Computed values

We ran DFT (PBEsol) on Hf3Ge2 (P4/mbm) (at 2.5 GPa) and found that its volume is 18.0 Å^3/atom.
When Ti2Ta2Nb2C3 (C2/m) (uniaxial ε_[100] = +1.5%, ε_⊥ = 0) is calculated with SevenNet-0 (machine-learned potential), the strain-induced change in total energy is 2.571 meV atom⁻¹ and the uniaxial stress (tension positive) is 3.855 GPa.
When Cs4Rb4ZnHgBi4 (C2/m) (at 1.5 GPa) is calculated with hybrid DFT (HSE06), the volume is 48.9 Å^3/atom.
When Ca2Sn3O8 (C2/m) is calculated with DFT (r2SCAN), the volume is 14.0 Å^3/atom.
We ran BEEF-vdW on La2Ni4InSi3 (P-4m2) (-3% uniaxial strain along [100]) and found that its calculated energy band gap is 0.00 eV.
We ran SevenNet-0 (machine-learned potential) on Zr3CO (R-3) and found that its compression modulus is 152 GPa.
We ran DFT (PBEsol) on NbWMo4 (Cmmm) and found that its Debye temperature Θ_D from the average sound velocity is 428.9 K.
We ran DFT (r2SCAN) on Pb2GeSi (R3m) (constrained to the Sn2GeSi lattice) and found that its average nearest-neighbor distance is 2.570 Å and its mean distance between the lead site and the 4 closest atoms is 2.731 Å.
When Au2ClF3 (P-1) is calculated with rVV10, the formation energy per atom is -0.82 eV atom⁻¹.
We ran SCAN on Sn2VS3Te3 (P3m1) and found that its electronic density of states near the Fermi level (within about 0.2 eV) is 0.481 states/eV per atom, its spin polarization near E_F is 39.74 % and its largest single-site spin moment (m_max) is 1.782 μB.
We ran vdW-DF2 on C4N5Se3 (P-1) and found that its electronic density of states near the Fermi level (within about 0.4 eV) is 0.190 states/eV per atom.
When ZnNi2Br6 (P-31m) is calculated with PBEsol+DMFT, the calculated energy band gap is 3.85 eV.
When NbCo6Ti5 (Cmmm) is calculated with DFT (PBEsol), the compression modulus is 182 GPa.
We ran DFT (r2SCAN) on K5AuO2Se (P4/mmm) and found that its ρ is 3.283 g/cm³, its average nearest-neighbor distance is 2.520 Å, its lattice parameter a is 5.282 Å, its cell parameter along the c axis is 9.125 Å and its mean distance between the potassium site and the 2 closest atoms is 2.636 Å.
We ran DFT (r2SCAN) on In5Ga3P8 (C2/m) and found that its volume is 19.3 Å^3/atom.
We ran DFT (r2SCAN) on PbZnS2 (P3m1) (at 2 GPa) and found that its calculated E_g^dir is 1.632 eV.
When Si2HCl5 (P2_1/c) is calculated with DFT (r2SCAN), the conduction-band effective mass is 2.30 m₀.
We ran SevenNet-l3i5 (machine-learned potential) on Hf2ZrGeS8 (Cmmm) and found that its softest optical mode frequency at q = 0 (negative if unstable) is 21.22 cm^-1.
We ran PET-OMat-S (machine-learned potential) on PtNi3Ge2 (P4mm) and found that its softest optical mode frequency at q = 0 (negative if unstable) is 73.89 cm^-1.
We ran BEEF-vdW on UCo2Ni2In (Imm2) and found that its electronic density of states near the Fermi level (within about 0.2 eV) is 0.866 states/eV per atom.
When Ta4Pd (I4/m) (10 GPa) is calculated with r2SCAN+SOC, the electronic density of states near the Fermi level (within about 0.2 eV) is 0.825 states/eV per atom.
When In3Ga4AlP8 (Pm) is calculated with DFT (PBEsol), the calculated E_g^dir is 0.994 eV.
When Heusler FeCo2Ge (Fm-3m) (+2% biaxial strain in the (001) plane, other dimensions held) is calculated with mBEEF, the electronic density of states near the Fermi level (within about 0.2 eV) is 0.161 states/eV per atom, the average Fermi velocity is 9.459 10⁵ m/s, the spin polarization near E_F is 94.82 %, the largest single-site spin moment (m_max) is 3.098 μB, the strain-induced change in total energy is 11.56 meV atom⁻¹ and the mean biaxial stress (tension positive) is 7.931 GPa.
We ran HISS on CuFeBi (P4/nmm) (uniaxial ε_[001] = +1.6%, ε_⊥ = 0) and found that its electronic density of states near the Fermi level (within about 0.2 eV) is 0.216 states/eV per atom, its spin polarization near E_F is 20.34 % and its largest single-site spin moment (m_max) is 3.061 μB.